substitutional gold on an zirconium site in a-Ru50Zr50, site average by PBEsol on r²SCAN geometries (remark: the same calculation in r2SCAN missed its lab check; a learned potential made the glass; some hops end in hardly any well; only 1 site gave a value; sites were chosen for an easy hop of the host's atom) => ΔE_a vs Zr self-diffusion, vacancy hop (barrier difference − binding) 0.05 eV
Zn on Zr's site in amorphous Ni50Zr50, mean over sites by r2SCAN meta-GGA (remark: this method missed its lab check; a learned potential made the glass; only 1 site gave a value; sites were chosen for an easy hop of the host's atom) => ΔE_a vs Zr self-diffusion, vacancy hop (barrier difference − binding) 0.27 eV
substitutional magnesium on an zirconium site in a-Ni50Zr50, site average by PBEsol on r²SCAN geometries (remark: the same calculation in r2SCAN missed its lab check; a learned potential made the glass; only 2 sites gave a value; sites were chosen for an easy hop of the host's atom) => ΔE_a vs Zr self-diffusion, vacancy hop (barrier difference − binding) 0.01 eV